1. SrHfIr2Al [I-4m2], neutral Ir vacancy, 25-atom cell: HSE06 average DOS within approximately ±0.4 eV of the Fermi level 0.434 states/eV per atom
2. Ta2Sn3SSe9 [P3m1]: rev-vdW-DF2 average DOS within approximately ±0.4 eV of the Fermi level 0.303 states/eV per atom
3. HfZrO [P21/c]: HSEsol average DOS within approximately ±0.4 eV of the Fermi level 0.251 states/eV per atom
4. Ca2 Ga1 Mg3 [R-3m, #166]: PBEsol average DOS within approximately ±0.4 eV of the Fermi level 0.621 states/eV per atom
5. Se1 Zr1 [P6<sub>3</sub>/mmc, #194]: PBEsol average DOS within approximately ±0.4 eV of the Fermi level 0.368 states/eV per atom
6. Co3 Fe2 Ge1 [P-3m1, #164]: HSE06 average DOS within approximately ±0.4 eV of the Fermi level 0.123 states/eV per atom, near-E<sub>F</sub> spin polarization 87.17 %, highest spin magnetic moment among all atomic sites 3.329 Bohr magnetons
7. Fe1 Mn4 Pt3 [Pmmm, #47]: PBEsol average DOS within approximately ±0.4 eV of the Fermi level 0.846 states/eV per atom, near-E<sub>F</sub> spin polarization 30.04 %, highest spin magnetic moment among all atomic sites 3.606 Bohr magnetons
8. Ba1 Ga1 Zn1 [P6<sub>3</sub>/mmc, #194], neutral zinc-on-gallium antisite defect (ZnGa), supercell of 24 atoms: HSE12s average DOS within approximately ±0.4 eV of the Fermi level 0.713 states/eV per atom
9. Au2 Ba1 Sn1 [R-3m, #166]: PBEsol average DOS within approximately ±0.4 eV of the Fermi level 0.468 states/eV per atom
10. Al3 Nb1 Pd2 [P4/mmm, #123], hafnium atom occupying a niobium lattice site (HfNb), site fraction 1/4: HSE06 average DOS within approximately ±0.4 eV of the Fermi level 0.293 states/eV per atom
11. Ni5InP [P4/mmm], Co substituting for Ni (12-fold site), 1 in 20: vdW-DF-cx average DOS within approximately ±0.4 eV of the Fermi level 0.610 states/eV per atom
12. PtIn2 [Fm-3m], Pd substituting for In, 1 in 16: r²SCAN (remark: doubtful) average DOS within approximately ±0.4 eV of the Fermi level 0.358 states/eV per atom